Calculated properties

first transition state in the aqueous cleavage of the Zr-N bond of Zr(OH)3-NH2 (a cluster model of the oxidised surface of a nitride of Zr) by HF2⁻, 3 further explicit waters, etchant at 1 mol/L, a path on which the metal first binds the new group; at this point: Zr-F forms
functional: ωB97M-V/SMD//B3LYP-D4
Wiberg bond index of the forming Zr–F bond: 0.10

second transition state in the aqueous cleavage of the Zr-O bond of Zr(OH)3-OSi(OH)3 (a cluster model of a silicate of Zr) by HF2⁻, 3 further explicit waters, etchant at 1 mol/L, a path on which the metal first binds the new group; at this point: Zr-F forms
functional: ωB97M-V/SMD//B3LYP-D4
Wiberg bond index of the forming Zr–F bond: 0.10